formula  space group  system  method  result
Ti5Ni6Al  Immm  -  PET-OMat-S (machine-learned potential)  volume per atom 13.2 Å^3/atom
TaW4Mo  P-3m1  (10-10) surface, 11.7 Å film  HSE06  calculated bandgap energy 0.00 eV
Mg2RhAu  P4/mmm  neutral Mg-on-Rh antisite, 32-atom cell, from the pure elements  PBEsol  formation energy 1.06 eV
Au4InSi  P-1, No. 2  (100) surface plane, slab thickness = 4.5 Å  LDA  vacuum work function 4.74 eV